First-principles data

PBEsol predicts that the band of the umbrella of CH3 bonded to Si (one mode per cell) at the reacting site after the step SiMe3(NMe2) → SiMe3* + NMe2* on bare W(110) (1.1 nm² cell) (remark: such values missed their lab check in r2SCAN+rVV10; the product may have lower forms) has a harmonic vibrational wavenumber ν̃ of 1168 cm⁻¹.
r2SCAN ΔSCF on HSE06 geometries predicts that an Al atom (bonded to 4 N at 1.84 to 2.21 Å; 2.7 Å from the defect's centre; 0.8 Å into the Al0.25Ga0.75N from the interface at the Ga face (0001) of GaN) at an N vacancy (charge +3; 3.5 Å into the Al0.25Ga0.75N from the interface at the Ga face (0001) of GaN) in a stack of pseudomorphic Al0.25Ga0.75N/GaN(0001) (remark: atoms' shifts narrowly missed their lab check; one small model of the interface; the alloy is an ordered stand-in; the frozen core made Al's shifts 12% off in test molecules) has a change in the same atom's Al 2p binding energy on introducing the defect of 1.48 eV.
optB86b-vdW on r2SCAN geometries predicts that In diffusion via vacancies in RhSi [Pnma] (Si-substitutional, in a pair with V_Si, axes chosen so that c > a > b, rich limits at Δμi = 0 or zero vacancy formation energy, whichever is reached first, without other compounds) (remark: the same calculation in r2SCAN missed its lab check; diffusion in real samples may be far faster) has an activation energy of diffusion with equilibrium vacancies, Rh-rich of 2.41 eV and an activation energy of diffusion with equilibrium vacancies, Si-rich of 3.98 eV.
HSE06 on r2SCAN geometries predicts that α-phase Ga2O3 (space group R-3c) with 6.25% of the Ga atoms replaced by Al (2.6×10²¹ cm⁻³) (neutral dopants on a regular lattice, r2SCAN cell of the dopant-free crystal, SOC off) (remark: not checked against measurements) has a host-core-aligned shift of the valence band maximum (VBM) with doping of 0.020 eV, a spectral weight retained by the valence band edge of 98 %, an Al contribution to the valence band maximum of 0.1 %, a doping-induced conduction band edge shift (aligned at the host cores) of 0.079 eV, a conduction-band-edge spectral weight after doping of 99 % and an Al character at the bottom of the conduction band of 1.4 %.
r2SCAN with half a core hole predicts that an O atom (neighbours Ga at 1.88 Å (which has 5 O), Zn at 2.07 Å (5 O), In at 2.08 Å (5 O), Zn at 2.27 Å (5 O); 3.16 Å from the defect) at an O vacancy (charge +2; the missing O was bonded to 3 In; nearest metals In at 2.5 Å, In at 2.6 Å, In at 3.0 Å, Zn at 3.2 Å and Zn at 3.4 Å) in amorphous oxide with a metal composition of In:Ga:Zn = 3:1:2 (remark: such values missed their lab check; a learned potential made the glass) has a defect-induced shift of the same atom's O K-edge onset of -0.37 eV and an O K-edge XAS centroid shift vs. the same atom in the defect-free structure of 0.58 eV.
DD-r2SCAN gives F on O's site next to Y on Zr's site in ZrSiO4 [I41/amd] (in its lowest form at each charge) (remark: not checked against measurements) a defect relaxation volume in charge state +1 at EF = E_VBM of 9.9 Å³ and a relaxation volume for q = +1, EF at the CBM of 14.2 Å³.
HSE06 predicts that Sc on Hf's site next to Ti on Hf's site in monoclinic HfO2 [P21/c] (charge 0, spin 1/2, about C1 symmetry, nucleus: Hf with 7 O at 2.05 to 2.23 Å, 2.23 Å from the atom with the most spin) (remark: a lower, rearranged state exists; the isotropic part lacks core polarization) has an isotropic component of the ¹⁷⁷Hf hyperfine tensor of -16.1 MHz and an axial part (A∥ − A_iso)/2 of the ¹⁷⁷Hf hyperfine tensor of -0.62 MHz.
optB86b-vdW on r2SCAN geometries gives dissolved Na in Pd2Si [P-62m] (rich limits from the elemental reference phases or the onset of spontaneous vacancy formation, neglecting secondary compound phases) (remark: not checked against measurements) an equilibrium Ea for interstitial diffusion from the ground-state site, Pd-rich of 3.84 eV and an equilibrium Ea for interstitial diffusion from the ground-state site, Si-rich of 3.83 eV.
PBEsol on r2SCAN geometries predicts that Li diffusing interstitially in TaN [P-62m] (remark: not checked against measurements; may not be converged with the cell's size) has a solution energy at the highest saddle point, relative to bulk Li of 5.74 eV.
r2SCAN+rVV10//rev-vdW-DF2 gives CH3 adsorbed on Ni-terminated δ-Ni2Si(100) (axes b < a < c) precovered with 5.7 Cl per nm² (1.05 nm² cell) (remark: the same calculation in rev-vdW-DF2 missed its lab check on clean surfaces) a surface binding energy of the adsorbate, Eb (negative if bound) of -2.27 eV and a change in adsorption energy relative to the clean surface (positive = weaker binding) of -0.12 eV.
r2SCAN gives interstitial H in amorphous In-Y oxide (In:Y = 5:1) (charge -1, with H bonded to In at 1.96 Å, In at 2.02 Å, Y at 2.28 Å, and 2.50 Å from the nearest O) (remark: a learned potential made the glass; this method's wavenumbers just missed their lab check) a highest-frequency H vibrational mode (harmonic) of 1265 cm⁻¹ and a QB(H) of -0.53 e.
r2SCAN+rVV10 predicts that yttrium and vanadium co-doped ZrO2, monoclinic P21/c polymorph, 6.25% and 6.25% of cation sites respectively (stress-free, Zr28Y2V2O64 SQS supercell, one configuration) has an effective coordination number around O of 3.2 and a mean interatomic distance from O to its bonded neighbors of 2.106 angstrom.
LDA gives polar orthorhombic (Pca21) HfO2 with Al on 9.38% of the cation sites and V on 9.38% of the cation sites (stress-free, one quasi-random Hf26Al3V3O64 cell, single domain, axis 1 the long one and 3 along the polarization as counted from fluorite) (remark: not checked against measurements) a piezoelectric stress constant e31 of -1.80 C m⁻², a piezoelectric stress constant e32 of -2.19 C m⁻², a piezoelectric stress constant e15 of -0.37 C m⁻² and a piezoelectric stress constant e24 of 0.71 C m⁻².
rev-vdW-DF2 gives adsorbed H2 on Mo(321) with preadsorbed Cl at 7.2 atoms/nm² (1.11 nm² of surface per periodic cell) (remark: this method missed its lab check on clean surfaces; it may split as it lands) a change in adsorption energy relative to the clean surface (positive = weaker binding) of 0.21 eV.
HSE06 gives vanadium (V, which isn't a vacancy) on Nb's site in ferroelectric LiNbO3 [R3c] (remark: less sure for a partly filled d or f shell; the host's gap is unsure; this method missed its lab check) an ε(0/-) − Ev of 3.18 eV, an Ec − ε(0/-) of 1.95 eV, an ε(-/2-) − Ev of 3.49 eV, an Ec − ε(-/2-) of 1.64 eV, an ε(2-/3-) − Ev of 4.63 eV and an Ec − ε(2-/3-) of 0.50 eV.
transition-state theory on r2SCAN+rVV10 gives the ligand transfer F* + CCl4 → Cl* + CFCl3, which hands Cl to a top Hf atom (originally bonded to 6 F) on HfF4(100) (1.52 nm² cell) (remark: this method missed its lab check on barriers; the products lie above the transition state) a log10 r (r in s⁻¹ per free site) from the gas phase at 1 Torr, 150 °C of 2.5, a log10 r (r in s⁻¹ per free site) from the gas phase at 1 Torr, 250 °C of 2.3, a log10 r (r in s⁻¹ per free site) from the gas phase at 1 Torr, 350 °C of 2.2, a log10 of the unimolecular rate constant in s⁻¹ at 150 °C, adsorbed state to transition state of 9.0, a log10 of the unimolecular rate constant in s⁻¹ at 250 °C, adsorbed state to transition state of 9.6 and a log10 of the unimolecular rate constant in s⁻¹ at 350 °C, adsorbed state to transition state of 10.1.
r2SCAN predicts that wurtzite GaN with 16.7% Be and 16.7% Hf on the cation sublattice (zero stress, one Ga32Be8Hf8N48 SQS supercell, best unconstrained minimum-energy path found for switching 48 f.u.) (remark: not checked against measurements) has an energy barrier to polarisation reversal, ΔEb of 68.4 meV per formula unit.
r2SCAN ΔSCF on r2SCAN+rVV10 geometries predicts that a surface Pt atom (bonded to H and 9 Pt; level with the adsorbate-free surface's top heavy atom; one of 3 alike) beside the adsorbed product of the step SiHMe3 → SiMe3* + H* on clean Pt(111) (0.94 nm⁻² coverage) (remark: its lab check passed, but had no case like this; the program warned about the relaxation's electronic state; the product may have lower forms) has a Pt 4f7/2 BE (vs. EF, one-point calibration to experiment) of 70.87 eV, a XPS chemical shift of Pt 4f7/2 from the substrate component of -0.19 eV, a ΔBE_initial(Pt 4f7/2) vs. substrate peak of -0.40 eV and a relaxation contribution to the Pt 4f7/2 chemical shift with respect to the substrate peak of 0.21 eV.
PBEsol gives the band of the antisymmetric C-H stretch of CH3 bonded to Si (the 3rd highest in wavenumber of 3 such; 2 modes per cell) at the reacting site after the step SiMe3(NMe2) → SiMe3* + NMe2* on bare (10-10) facet of GaN (cell covering 1.0 square nanometres) (remark: the product may have lower forms) an ω_harm (intensity-weighted mean) of 2971 cm⁻¹.
r2SCAN+rVV10 gives the etch step (*O)SiF3 + HF(g) + NH3(g) → *OH + NH3(g) + SiF4(g) (HF breaking the last Si-O back bond, with NH3 as the proton's relay; once the site has reacted with 2 HF) on α-cristobalite SiO2(101) surface with a coverage of 4.9 F/nm² (computational cell spanning 1.63 nm² in the surface plane) (remark: this method missed its lab check on barriers; a barrierless path may exist; a higher saddle may lie on the way; the saddle covers only a later part of the step) an activation energy relative to the start of the reaction path of 0.45 eV, a ΔETS vs. isolated reactants of -1.37 eV and an overall energy barrier (largest increase from any state to a subsequent one, including desorption) of 1.64 eV.
r2SCAN gives an O atom (bonded to 1 In and 2 Ga at 1.82 to 2.12 Å) in a-In-Ga-O (cation ratio In:Ga = 1:2) (quenched sample no. 8, free of defects) (remark: such values missed their lab check; a learned potential made the glass) a ¹⁷O quadrupolar coupling constant C_Q of 5.01 MHz and an EFG tensor asymmetry of 0.45.
r2SCAN ΔSCF on r2SCAN+rVV10 geometries predicts that an I atom (bonded to Ti, and to Ru of the surface; one of 2 alike) of intact adsorbed TiI4 on clean Ru(0001) (0.99 nm⁻² coverage) (remark: not checked against measurements; partly dissociated, with a bond stretched by over 18%; at best metastable, as a reacted form is lower) has a core-level I 3d5/2 binding-energy shift (relative to I bonded to Ti in gaseous titanium tetraiodide, after adding the adsorbate-free surface's work function) of -1.48 eV, an initial-state part of the I 3d5/2 shift (relative to I bonded to Ti in gaseous titanium tetraiodide, after adding the adsorbate-free surface's work function) of 0.63 eV and a final-state (screening) part of the I 3d5/2 shift (relative to I bonded to Ti in gaseous titanium tetraiodide, after adding the adsorbate-free surface's work function) of -2.11 eV.
rev-vdW-DF2 gives the reaction Sc(MeCp)3* → Sc(MeCp)2* + (MeCp)* on Al/Sc-terminated Al3Sc(111) precovered with 3.4 C2H5 per nm² (2.03 nm² of surface per periodic cell) (remark: this method missed its lab check on clean surfaces' barriers; the barrier may be too high, as the path starts above the reactants' lowest state; only an estimate, as no saddle converged; the clean surface's value is doubtful) a change in transition-state energy from the clean surface, with both energies relative to the gas of 1.43 eV.
r2SCAN gives C on O's site next to a vacancy of O in α-Al2O3 [R-3c] (net spin 1 μB at charge +1 and 0 μB at charge 0, in a metastable form at charge +1) (remark: this method missed its lab check) an ε(+/0) − Ev of 3.28 eV and an Ec − ε(+/0) of 3.87 eV.
PBEsol on rescaled r2SCAN geometries gives the Co-N pair (Co on Cu's site and interstitial N) in Cu [Fm-3m] (cell with 108 lattice sites, defect–defect distance 3.12 Å, 3 bridging host atoms, N 6-fold coordinated to Cu) (remark: not checked against measurements) an Eb (positive if bound) of -0.071 eV.
RPBE on rescaled r2SCAN geometries gives an extra S atom in amorphous TiSi (in one cell, at the most stable site, with nearby atoms Ti 2.28, Ti 2.30, Ti 2.38, Ti 2.50, Ti 2.54, Ti 2.69, Ti 2.72 Å away, without zero-point energy) (remark: not checked against measurements; a site's energy may be too low, if the glass itself settled; a most stable site has a host atom moved to another place, and a lower one may have been missed; a learned potential made the glass) an incorporation energy per atom at the most stable site (triplet S2 gas reference) of -1.92 eV.
r2SCAN with half a core hole predicts that an O atom (of a hydroxyl; neighbours Ga at 1.94 Å (which has 5 O), Ga at 2.02 Å (5 O); H at 0.974 Å; 0.97 Å from the defect) at interstitial H (charge +1; as a hydroxyl; nearest metals Ga at 2.4 Å, Ga at 2.5 Å, Ga at 2.9 Å, In at 3.0 Å and Ga at 3.1 Å) in a-In-Ga-O (cation ratio In:Ga = 1:5) (broadening width 1 eV, energies corrected to reproduce the experimental peak in ZnO) (remark: not checked against measurements; a learned potential made the glass; includes a lasting rearrangement of the glass) has an O K-edge absorption cross section at the 1st of 3 peaks of 0.99 Mb, an O K-edge XANES peak height (absolute cross section, 2nd of 3 peaks) of 1.66 Mb and a σ_peak (O K-edge XAS, peak 3 of 3) of 0.87 Mb.
ωB97M-V/SMD//B3LYP-D4 with 12 explicit outer waters predicts that the aqueous equilibrium [V(H2O)6]³⁺ + C2O4²⁻ ⇌ [V(C2O4)(H2O)4]⁺ + 2 H2O (ligand, in any protonation state: oxalate) (remark: this method missed its lab check; the method's mean absolute error on like measurements is 2.5 log units) has a lg K for complex formation at 25 °C of 8.1 and a ΔG° of reaction at 25 °C of -46.0 kJ mol⁻¹.
HSE06 on r2SCAN geometries predicts that a Zn atom (bonded to 4 O at 1.89 to 1.98 Å) in a-Ga-Zn-O (cation ratio Ga:Zn = 2:1) (quenched sample no. 6, free of defects) (remark: such values missed their lab check; a learned potential made the glass) has a ⁶⁷Zn quadrupole coupling constant (C_Q) of 20.1 MHz.
harmonic transition-state theory on r2SCAN+rVV10//rev-vdW-DF2 predicts that the dissociation of adsorbed CH3C(C)C(C)CH2 into adsorbed CH2C(C)C(C)CH2 and H on the Al/Ru-terminated RuAl(110) surface (remark: the same calculation in rev-vdW-DF2 missed its lab check on barriers; the slab's lower magnetic state isn't used) has a log₁₀ of the forward rate constant kf (s⁻¹) at 200 °C of 7.4, a log₁₀ of the forward rate constant kf (s⁻¹) at 300 °C of 8.3, a log₁₀ of the forward rate constant kf (s⁻¹) at 400 °C of 8.9 and a 300 °C reverse rate constant per site at unit coverages, log10(k/s⁻¹) of 5.1.
LAK on r2SCAN geometries predicts that Zn2SnO4 (P4122) doped to 1.5×10²¹ cm⁻³ with Mo on the Zn sublattice (6.25% of sites) (ordered array of neutral impurities, 6 nearest-neighbor O, pure host's r2SCAN lattice, spin-orbit coupling neglected) (remark: not checked against measurements) has an EF − EC of 1.316 eV.
PBE0-D3(BJ)//ωB97X-D3(BJ) predicts that the gas-phase oxidative addition Rh(CH2CHCH2)(CO)2 + PH3 → RhH(CH2CHCH2)(PH2)(CO)2 (remark: the same calculation in ωB97M-V missed its lab check on activation energies; part of the path wasn't followed, so the barrier may be higher) has an enthalpy of the singlet transition state relative to the separated reactants at 298 K of 32.8 kJ mol⁻¹.